Q: What does SG4 give for the (11-20) surface of PtNi3Al6 (P3m1, No. 156) (4.1 Å thin film)?
A: The E_vac − E_F is 4.6 eV.

Q: What does DFT-PBEsol give for the neutral arsenic vacancy (4-fold site) in RbBe4As3 (P4/mmm, No. 123) (32-atom cell, μ_i = μ_i(pure element))?
A: The E_f is 3.4 eV.

Task: estimate the DFT-PBEsol result for titanium-site niobium in TiTaW2Mo4 (R-3m, No. 166) (x_Nb = 16.7%).
Answer: electronic density of states near the Fermi level (within about 0.4 eV) 0.581 states/eV per atom

Task: estimate the DFT-r2SCAN result for Sr4O2TeSe (Amm2, No. 38) (remark: doubtful: the cell and its end members may not have kept one structure).
Answer: E_mix (ref. Sr2OTe and Sr2OSe, both Cmcm) 8.301 meV/atom

Q: What does DFT-PBEsol give for zinc-site copper in TiAuZnGa (Pmmm, No. 47) (on 1 of 8 sublattice sites)?
A: The electronic density of states near the Fermi level (within about 0.4 eV) is 0.619 states/eV per atom.

Task: estimate the DFT-HSE06 result for a (010) thin film of RhCu5 (thickness of about 7 Å, with substitution of the outermost Cu by Ag).
Answer: E_vac − E_F 4.4 eV

Task: estimate the DD-RSH-CAM result for scandium-site yttrium (5-fold site) in Sc2Zn2O5 (R3m, No. 160) (on 1 of 8 sublattice sites).
Answer: calculated largest eigenvalue gap in the neighborhood of the Fermi level 5.461 eV and calculated energy gap between occupied and unoccupied states 5.461 eV

Task: estimate the DFT-r2SCAN result for N substituting for B in Hf4BC3 (Pm-3m) (1 in 4).
Answer: a 4.658 angstrom, doped-site bond distance d_avg, averaged over the 6 nearest neighbours 2.296 angstrom and volumetric strain based on volume per atom -1.126 %